Computed values

compound	symmetry	theory	result
tetragonal Ba$_{2}$Ru$_{2}$HgAs$_{2}$	I4/mmm	r2SCAN+rVV10	mass density 7.85 g cm⁻³; energy relative to the most stable decomposition products 36 meV atom⁻¹; atomisation energy per atom 4.30 eV atom⁻¹; density of states at the Fermi level 0.50 per eV per atom
monoclinic sodium orthotantalate (Na$_{3}$TaO$_{4}$)	P2/c	r2SCAN	mass density 5.44 g cm⁻³; energy relative to the most stable decomposition products -97 meV atom⁻¹; atomisation energy per atom 5.33 eV atom⁻¹
monoclinic aluminum orthoborate (AlBO$_{3}$)	C2/c	r2SCAN	mass density 3.81 g cm⁻³; energy relative to the most stable decomposition products 50 meV atom⁻¹; atomisation energy per atom 6.57 eV atom⁻¹
orthorhombic ThRuGe$_{2}$	Pnma	PBEsol	mass density 10.31 g cm⁻³; density of states at the Fermi level 0.31 per eV per atom